Simulation summary

Task: estimate the PBEsol result for the (100) surface of In2AlNSb2 (space group I-4m2) (8.2 Å film).
Answer: D(E) averaged from about 0.2 eV below to about 0.2 eV above EF 0.159 states/eV per atom

Task: estimate the PBEsol result for In3AlS6 (space group R3).
Answer: volume 20.6 Å^3/atom

Task: estimate the PBEsol result for N4OSTi4 (space group Cm).
Answer: formation enthalpy -1.60 eV atom⁻¹

Q: What does PBE give for neutral interstitial O (O_i) in CsF6GeRb (space group F-43m) (36 atoms per supercell)?
A: The greatest distance moved by any host atom is 1.037 Å.